Task: estimate the PBEsol result for Nb2Rh2In (space group I4/mmm).
Answer: near-Fermi-level density of states (DOS, window half-width ≈ 0.2 eV) 0.936 states/eV per atom